* NiAs-type nickel bismuthide, (10-10) surface plane, 14.2 Å thick: PBE (remark: doubtful: it includes the strain energy of another functional's geometry) γ_surf 0.64 J/m^2